{"formula": "NaO2", "sg": "Pa-3", "case": "(001) surface, 10.9 Å film", "xc": "MGGAC", "computed direct gap Eg,dir [eV]": 1.105}
{"formula": "orthorhombic SiAs2", "sg": "Pbam", "case": "sheet, 3 layers", "xc": "rVV10", "computed direct gap Eg,dir [eV]": 0.999}
{"formula": "CdSn2O2Br2", "sg": "C2/m, No. 12", "case": "2D sheet, 2-layer slab", "xc": "r2SCAN+rVV10", "computed direct gap Eg,dir [eV]": 2.527}
{"formula": "Cs2HgSnTe4(100) surface", "sg": "I-42m, No. 121", "case": "13.5 Å thick", "xc": "DFT-LDA", "computed direct gap Eg,dir [eV]": 1.065}
{"formula": "AgSbSe(010) surface", "sg": "Pnma, No. 62", "case": "4.3 Å thick", "xc": "HISS+SOC", "computed direct gap Eg,dir [eV]": 0.900}
{"formula": "HfSbTe", "sg": "Immm", "case": "(100) surface, 3.8 Å film", "xc": "AM05", "computed direct gap Eg,dir [eV]": 0.388}
{"formula": "In2Al3P3As2(010) surface", "sg": "Imm2, No. 44", "case": "8.1 Å thick", "xc": "DFT-LDA", "computed direct gap Eg,dir [eV]": 1.301}
{"formula": "Hg2As3Br(100) surface", "sg": "C2/c, No. 15", "case": "8.0 Å thick", "xc": "TASK", "computed direct gap Eg,dir [eV]": 2.322}
{"formula": "LaAgO(100) surface", "sg": "P4/nmm, No. 129", "case": "6.0 Å thick", "xc": "DFT (PBEsol)", "computed direct gap Eg,dir [eV]": 0.230}
{"formula": "Cd3Zn3S4Se2", "sg": "C2", "case": "(100) surface, 12.1 Å film", "xc": "hybrid DFT (HSE06)", "computed direct gap Eg,dir [eV]": 2.697}
{"formula": "Mg2Zn2S3Te(010) surface", "sg": "Cm, No. 8", "case": "4.0 Å thick", "xc": "DFT (r2SCAN)", "computed direct gap Eg,dir [eV]": 3.603}
{"formula": "CdHg2Se3(010) surface", "sg": "Cc, No. 9", "case": "13.0 Å thick", "xc": "hybrid DFT (HSE06)", "computed direct gap Eg,dir [eV]": 1.177}
{"formula": "okayamalite (Ca2B2SiO7)", "xc": "GW (G0W0@r2SCAN)", "computed direct gap Eg,dir [eV]": 8.687}
{"formula": "LaSnSbO6", "sg": "P312, No. 149", "xc": "vdW-DF3-opt2", "computed direct gap Eg,dir [eV]": 3.417}
{"formula": "Mg2CdHgSe4(010) surface", "sg": "Cm, No. 8", "case": "4.3 Å thick", "xc": "hybrid DFT (HSE06)", "computed direct gap Eg,dir [eV]": 3.052}
{"formula": "Mg3Hf2TiN6(100) surface", "sg": "C2/m, No. 12", "case": "13.2 Å thick", "xc": "hybrid DFT (HSE06)", "computed direct gap Eg,dir [eV]": 2.034}
{"formula": "SnSSe", "sg": "P63mc, No. 186", "case": "2D sheet, 4-layer slab", "xc": "DFT-LDA", "computed direct gap Eg,dir [eV]": 0.575}
{"formula": "InGaPSb", "sg": "Pmm2", "case": "(100) surface, 14.7 Å film", "xc": "sX-LDA", "computed direct gap Eg,dir [eV]": 0.561}
{"formula": "Mg2CdTe3(010) surface", "sg": "Cc, No. 9", "case": "6.8 Å thick", "xc": "HISS", "computed direct gap Eg,dir [eV]": 3.159}
{"formula": "Tl2HfBr2I4", "sg": "C2/m, No. 12", "xc": "MS2", "computed direct gap Eg,dir [eV]": 2.342}
{"formula": "MgZn2SSe2(010) surface", "sg": "Imm2, No. 44", "case": "10.0 Å thick", "xc": "DFT (PBEsol)", "computed direct gap Eg,dir [eV]": 2.007}
{"formula": "K2LiGaAs2", "sg": "Cmce", "case": "(110) surface, 14.4 Å film", "xc": "GAM", "computed direct gap Eg,dir [eV]": 0.874}
{"formula": "BeZn2Te3(100) surface", "sg": "Imm2, No. 44", "case": "8.4 Å thick", "xc": "hybrid DFT (HSE06)", "computed direct gap Eg,dir [eV]": 2.906}
{"formula": "Sn5S6", "sg": "C2/m", "case": "(010) surface, 16.9 Å film", "xc": "DFT (PBEsol)", "computed direct gap Eg,dir [eV]": 0.306}
{"formula": "LiLuSTe(11-20) surface", "sg": "P3m1, No. 156", "case": "6.1 Å thick", "xc": "DFT (r2SCAN)", "computed direct gap Eg,dir [eV]": 2.165}
{"formula": "AlNbO4", "sg": "C2/c", "case": "(010) surface, 15.1 Å film", "xc": "DFT (r2SCAN)", "computed direct gap Eg,dir [eV]": 3.139}
{"formula": "RbAuBr4 (rubidium tetrabromoaurate)", "sg": "P21/c, No. 14", "xc": "hybrid DFT (HSE06)", "computed direct gap Eg,dir [eV]": 2.632}
{"formula": "Ag2HgSiS3Te(010) surface", "sg": "Cm, No. 8", "case": "4.0 Å thick", "xc": "hybrid DFT (HSE06)", "computed direct gap Eg,dir [eV]": 2.626}
{"formula": "Zn2NI(001) surface", "sg": "Pnma, No. 62", "case": "11.8 Å thick", "xc": "r2SCAN+D3(BJ)-ATM", "computed direct gap Eg,dir [eV]": 2.354}
{"formula": "SrGeSe3(001) surface", "sg": "C2/m, No. 12", "case": "18.8 Å thick", "xc": "DFT (r2SCAN)", "computed direct gap Eg,dir [eV]": 1.873}
{"formula": "Cs2Hg3Ge2S8", "sg": "P-1, No. 2", "xc": "HSEsol", "computed direct gap Eg,dir [eV]": 2.840}
{"formula": "Ga2PBi(110) surface", "sg": "I-42d, No. 122", "case": "4.2 Å thick", "xc": "hybrid DFT (HSE06)", "computed direct gap Eg,dir [eV]": 2.121}